DFT results

r2SCAN meta-GGA gives NiAs-type TiSb a strain at the best match to 4H-SiC(0001) that keeps its symmetry of 12.2 %, a smallest cell that fits 4H-SiC(0001) within 2% of 57 Å², a strain at the best simple match to 4H-SiC(0001) that keeps its symmetry of 24.0 % and a strain at the best simple match to 4H-SiC(0001) of 14.2 %.